DFT results

Within PBE, CdMnTe2 (P3m1) (on the lattice of CdZnTe2) is found to have a net spin moment of 1.2 μB/atom.